MgSb4Se7 [P-3m1] | DFT (r2SCAN) | volume 27.1 A^3/atom
stannite Cu2CdSiTe4 [I-42m] | r2SCAN+rVV10 | shear elastic modulus 24 GPa | Young's modulus E 62 GPa
Lu2S4Zn [Pnma] | hybrid DFT (HSE06) | magnetization M 0.00 μB per atom
Zr2CdTl [Cmmm] | DFT (r2SCAN) | volume 21.9 A^3/atom
Ho2MnOs3 [R-3m] | DFT (r2SCAN) (remark: 4f moments left out) | maximum local magnetic moment 3.40 μ_B | Js 0.34 T | absolute DOS spin polarization at EF 46 % | energy by which FM order is favored over the best competing order 68 meV per magnetic atom
Zr3AlN [Cmcm] | anisotropic Eliashberg theory in r2SCAN | anisotropic Eliashberg Tc with the r2SCAN functional (incl. SOC correction, if any) 0.2 K
apatite Ca5FO12P3 | DFT (r2SCAN) | shear elastic modulus 45 GPa | Young's modulus E 116 GPa [experiment: shear modulus = 46.6 GPa (fluorapatite), Young's modulus = 120 GPa (single crystal)]
KSbZn [P63/mmc] | r2SCAN+rVV10 | enthalpy of formation -0.50 eV/atom
GeMgP2 [I-42d] | r2SCANh | enthalpy of formation -0.41 eV/atom
Ca2Ga2O5 [Ima2] | hybrid DFT (HSE06) | calculated minimum direct band gap 4.02 eV
Sr2CoScAsO3 [P4/nmm] | DFT (r2SCAN) (remark: the magnetic order is undecided) | magnetization M 0.07 μB per atom
BiCaMg [P4/nmm] | r2SCAN+rVV10 | median-to-maximum ratio of the plasma frequencies along the three principal axes 1 | solar absorptance αs (flat surface) 59 % | luminous transmittance in daylight (10 nm film) 45 % | negative of the ratio of the real to the imaginary part of the permittivity at 633 nm 0.00 | spectral reflectance at 633 nm 33 % | absolute reflectance anisotropy between polarizations at 633 nm 1 points
Zn2Cr5(PO4)6 [P-1] | r2SCAN+U | calculated band-gap energy 0.78 eV
MgPd5 [R32] | DFT (r2SCAN) | density 10.19 g/cc | energy relative to competing phases 23 meV per atom | E_coh per atom 4.01 eV/atom | density of states at the Fermi level 1.24 per eV per atom
FeMnO5Y [Pbam] | r2SCAN+U | enthalpy of formation -2.55 eV/atom
Mg3SSe2 [Cc] | DD-RSH-CAM with spin-orbit coupling | calculated Eg^dir − Eg (DD-RSH-CAM) 0.00 eV